Calculations on Ga$_{2}$InP$_{2}$Sb (No. 44) with LDA (remark: without LO-TO splitting) yield a highest zone-center phonon of 335 cm-1.

Calculations on LiBaAs (P-6m2) with HSE06 yield a calculated smallest direct gap of 1.277 eV.

With HSE06, we obtain for Mg$_{2}$SrF$_{6}$ (No. 162) a calculated smallest direct gap of 9.466 eV.

With M06-2X, we obtain for Th$_{2}$P$_{2}$Se (No. 164) a calculated smallest direct gap of 2.845 eV.

With r²SCAN, we obtain for SnGe (No. 53) (+2% axial strain along [010] at fixed cross-section) (remark: without LO-TO splitting) a highest zone-center phonon of 258 cm-1.

With HISS, we obtain for AlCoTi (No. 107) an elastic Debye temperature of 571.9 K.

With SevenNet-l3i5 (machine-learned potential), we obtain for Co$_{3}$Fe$_{2}$Si (No. 164) a shear modulus (Hill average) of 73.17 GPa, a Young's modulus (Hill average) of 201.0 GPa, an elastic constant C11 of 433.5 GPa, an elastic constant C12 of 203.2 GPa, an elastic constant C13 of 181.6 GPa and an elastic constant C33 of 390.8 GPa.

Calculations on Ge$_{2}$TiNbO$_{6}$ (No. 146) with vdW-DF2 yield a volume of 15.7 Å³/atom.